We ran r²SCAN+U on KNiP3O9 (R3) and found that its m_e* in the ab plane is 22 m_e and its effective electron mass in the c direction is 29 m_e.

We ran r2SCAN on Sr₂ZnO₂Cl₂ (I4/mmm, #139) and found that its m_e* in the ab plane is 0.34 m_e and its effective electron mass in the c direction is 0.89 m_e.

When LiPbBiF₈ (I4̄, #82) is calculated with r2SCAN, the m_e* in the ab plane is 8.0 m_e and the effective electron mass in the c direction is 6.0 m_e.

We ran r2SCAN on AgPdAs2O7 (C2) and found that its effective mass of electrons at an angle of 23° to [101] is 1.4 m_e, its m_e*[010] is 2.2 m_e and its effective mass of electrons at an angle of 2° to [101̄] is 7.5 m_e.

When CuSeO₃ (P2₁/m, #11) is calculated with r²SCAN+rVV10, the electron effective mass along [100] is 1.6 m_e and the m_e*[010] is 4.4 m_e.

When NaAgPb2Cl6 (R3) is calculated with r²SCAN+rVV10, the m_e* in the ab plane is 1.6 m_e and the effective electron mass in the c direction is 2.6 m_e.

When Sr4Zr4O11 (P1) is calculated with r2SCAN, the effective electron mass in the c direction is 0.80 m_e, the effective mass of electrons at an angle of 4° to [110] is 0.83 m_e and the effective mass of electrons at an angle of 4° to [11̄0] is 5.1 m_e.

We ran r2SCAN on Na₃FeS₃ (P2₁/c, #14) and found that its m_e*[010] is 9.2 m_e and its electron m* at 2° relative to the a–b plane normal is 49 m_e.

When CoRuF₆ (R3̄, #148) is calculated with r²SCAN+U, the m_e* in the ab plane is 17 m_e and the effective electron mass in the c direction is 36 m_e.

When K₂PbGeBr₆ (R3, #146) is calculated with r²SCAN+rVV10, the m_e* in the ab plane is 0.64 m_e and the effective electron mass in the c direction is 0.52 m_e.

We ran r²SCAN+rVV10 on K₄Y₃NpS₈ (R3̄m, #166) and found that its m_e* in the ab plane is 0.49 m_e and its effective electron mass in the c direction is 0.77 m_e.

When LiGeSbO₅ (C2/c, #15) is calculated with r2SCAN, the electron m* at 8° relative to the a–b plane normal is 0.39 m_e, the m_e*[010] is 0.40 m_e and the conduction-band effective mass at 8° from the a axis is 0.48 m_e.